Calculated properties

At the r²SCAN level, CdGaAsS [R3m] shows a mean longitudinal polar phonon of 35 meV.
According to r2SCAN+U, BaSrLaWO6 [P-1] has a rms displacement at 298 K (La, a) of 0.079 Å, a rms displacement at 298 K (La, b) of 0.075 Å, a rms displacement at 298 K (La, c) of 0.076 Å, a rms displacement at 298 K (W, a) of 0.063 Å, a rms displacement at 298 K (W, b) of 0.061 Å and a rms displacement at 298 K (W, c) of 0.063 Å.